Compound & Space group & Method & Remark & Formation enthalpy [eV atom⁻¹] \\
\hline
Hf₄GaGeSi₂ & P6̄m2, No. 187 & PBEsol & - & -0.49 \\
Ca₂PdZn₂ & Immm, No. 71 & MS-B86bl & doubtful: it includes the strain energy of another functional's geometry & -0.42 \\
MgZn₅SeTe₅ & P3m1, No. 156 & PBEsol & - & -0.52 \\
BeHgZnCdS₄ & Cm, No. 8 & BEEF-vdW & - & -0.63 \\
Al₂SnGeSb₂Te₈ & Pm, No. 6 & rev-vdW-DF2 & - & -0.22 \\
Hf₄Mn₂Fe₃Co₃ & P1̄, No. 2 & MACE-MPA-0 (machine-learned potential) & - & -0.35 \\
TaRhNiZn & I4̄m2, No. 119 & OFR2 & doubtful: it includes the strain energy of another functional's geometry & -0.41 \\
CaBeSe₂ & I4̄2d, No. 122 & PET-OMat-S (machine-learned potential) & - & -1.24 \\
NiTa₂H₁₂ & P1̄, No. 2 & rVV10 & - & 0.15 \\
FeSn4 & P4/mcc & WC & - & 0.05 \\
CdZn₄S₂Se₃ & R3m, No. 160 & optPBE-vdW & doubtful: it includes the strain energy of another functional's geometry & -0.75 \\
Sc₂GeS₄ & C2/m, No. 12 & r2SCAN & - & -1.57 \\